Computed values

compound; space group; system; theory; result
titanium iron arsenide TiFeAs; P-62m, no. 189; -; DFT (PBEsol); density of states N(E) averaged over approximately EF ± 0.2 eV 0.849 states/eV per atom
Sc-Au-Bi compound ScAu6Bi; P4/mmm, no. 123; -; DFT-LDA; density of states N(E) averaged over approximately EF ± 0.2 eV 0.464 states/eV per atom
silver (Ag); -; -0.75% isotropic strain within the (111) plane; LAK; "density of states N(E) averaged over approximately EF ± 0.2 eV 0.274 states/eV per atom; Fermi velocity averaged over the Fermi surface 14.44 10⁵ m/s"
Zn2InSb2; P-3m1; -; r2SCAN+SOC; density of states N(E) averaged over approximately EF ± 0.2 eV 0.319 states/eV per atom
palladium nickel germanide Pd5NiGe4; Pm, no. 6; under uniaxial strain of -1.5% in the [100] direction; r2SCAN meta-GGA; "density of states N(E) averaged over approximately EF ± 0.2 eV 0.190 states/eV per atom; strain energy per atom 0.628 meV atom⁻¹; axial stress under uniaxial loading (tensile positive) -0.976 GPa"
Sc-Au-Tl compound Sc2AuTl; P4/mmm, no. 123; -; vdW-DF3-opt1; "density of states N(E) averaged over approximately EF ± 0.2 eV 0.849 states/eV per atom; Fermi velocity averaged over the Fermi surface 3.330 10⁵ m/s"
Ta2Nb2VC5; R3m; -0.75% biaxial strain in the (0001) plane; LAK; density of states N(E) averaged over approximately EF ± 0.2 eV 0.368 states/eV per atom
Rh-Co-Pt compound RhCo6Pt; P-6m2, no. 187; -; LAK; "density of states N(E) averaged over approximately EF ± 0.2 eV 0.693 states/eV per atom; degree of spin polarisation around EF -63.61 %; largest on-site spin moment 2.034 μ_B"
HfSe2Te2Zr; P-3m1, no. 164; -; LDA (VWN); density of states N(E) averaged over approximately EF ± 0.2 eV 0.277 states/eV per atom
Hf-Pd-Ni-Al compound HfPdNiAl; P-6m2, no. 187; -; LDA (VWN); density of states N(E) averaged over approximately EF ± 0.2 eV 0.606 states/eV per atom
Li-Zn compound Li4Zn3; I4/mmm, no. 139; in the Ag4Zn3 lattice; DFT (PBEsol); density of states N(E) averaged over approximately EF ± 0.2 eV 0.362 states/eV per atom
nickel phosphide Ni3P2; P-4m2, no. 115; -; optB86b-vdW; density of states N(E) averaged over approximately EF ± 0.2 eV 0.740 states/eV per atom